RuAl [Pm-3m], randomly placed Ar atoms on Ru sites, 6.1 per 100 lattice sites, or 12% of the Ru sites; LDA on PBEsol geometries (remark: many defects may have changed form on relaxing); density of states at the Fermi level 0.62 states/(eV atom)
cubic W [Im$\bar{3}$m, cubic], randomly distributed substitutional Ge on W sites, N$_{defects}$/N$_{sites}$ = 12.0/100; DFT-PBEsol; density of states at the Fermi level 0.46 states/(eV atom)
tetragonal Al$_{2}$Cu [I4/mcm, tetragonal], randomly distributed substitutional Zr on Al sites, 6.2 defects per 100 lattice sites, i.e. 9% of the Al sublattice; r2SCAN on PBEsol geometries (remark: many defects may have changed form on relaxing; not fully relaxed); density of states at the Fermi level 0.32 states/(eV atom)